Calculated properties

crystal; system; method; minimum adsorbate–surface Co–Si distance [Å]; shortest adsorbate-surface Co-Co bond length [Å]; minimum adsorbate–surface C–Si distance [Å]; longest Co-C bond length in the adsorbate [Å]; longest carbon-carbon bond length in the adsorbate [Å]
Co(cyclo[CCHCHCHCH]) adsorbed on Si-terminated CoSi2(111) precovered with 2.0 Co(Cp) per nm²; 1.49 nm² cell; rev-vdW-DF2; 2.42; 2.67; 1.93; 2.14; 1.45